Computed values

Q: What does r²SCAN ΔSCF on r²SCAN+rVV10 geometries give for a surface Mo atom (bonded to 2 O and 10 Mo, and to O of the adsorbate; 1.1 Å below the adsorbate-free surface's top heavy atom) beside intact adsorbed RuCpEt(CO)2 on Mo(110), with half a layer of O in threefold hollows (2×1) (coverage 0.89 per nm²) (remark: its lab check passed, but had no case like this)?
A: The Mo 3d5/2 core-level binding energy relative to EF (calibrated against one experimental peak) is 228.34 eV, the XPS chemical shift of Mo 3d5/2 from the substrate component is 0.45 eV, the Mo 3d5/2 core-level shift excluding final-state screening, relative to the same line of the substrate is 0.54 eV and the core-hole screening contribution to the Mo 3d5/2 BE shift relative to the substrate signal is -0.09 eV.